compound  symmetry  case  functional  surface energy [J/m^2]
Sc3HfSi8  Pmm2  (111) surface  DFT (r2SCAN)  1.43
monoclinic Ti2Si2O7  C2/m  (1 1 0)-oriented surface  r2SCAN+rVV10  0.94
orthorhombic Sc3Cu4Ge4  Immm  (0 1 1)-oriented surface  DFT (r2SCAN)  1.44
pyrochlore Y2Ti2O7  -  (1 1 0)-oriented surface  DFT (r2SCAN)  1.30
monoclinic In2V2O7  C2/m  (1 1 0)-oriented surface  DFT (r2SCAN)  0.92
monoclinic La2OSe2  P2_1/c  (1 0 -2)-oriented surface  r2SCAN+rVV10  0.81
orthorhombic TlAgS  Pnma  (2 1 0)-oriented surface  DFT (r2SCAN)  0.29
monoclinic Tl2PbZrSe4  C2/c  (1 1 0)-oriented surface  DFT (r2SCAN)  0.27
orthorhombic Bi2Fe4O9  Pbam  (1 0 0)-oriented surface  r2SCAN+U  0.86
orthorhombic Ti4SiC2  Cmcm  (0 1 1)-oriented surface  DFT (r2SCAN)  2.30
Ti3CN2  Immm  (010) surface  DFT (r2SCAN)  1.60
Ra3Ga3N5  C2/c  (001) surface  DFT (r2SCAN)  0.64